DFT results

Within r2SCAN, Cu₃NbSe₃S (R3m) (absolute temperature 300 K) is found to have a phonon thermal conductivity (κph) of 5.1 W/m·K, a κL (isotopically pure) of 5.2 W/m·K, a lattice thermal conductivity of a polycrystal with 100 nm grains of 2.9 W/m·K, a lattice thermal diffusivity of 2.9 mm²/s, a CV per unit volume of 1.74 MJ/(m³ K) and a mode-heat-capacity-weighted average anharmonic linewidth as a percentage of frequency of 1.7.
EuSnSbO₆ (P312) (absolute temperature 300 K) was studied in r2SCAN, where its phonon thermal conductivity (κph) equals 9.0 W/m·K, its κL (isotopically pure) equals 9.1 W/m·K, its lattice thermal conductivity of a polycrystal with 100 nm grains equals 6.1 W/m·K, its lattice thermal diffusivity equals 3.9 mm²/s, its CV per unit volume equals 2.33 MJ/(m³ K) and its mode-heat-capacity-weighted average anharmonic linewidth as a percentage of frequency equals 1.0.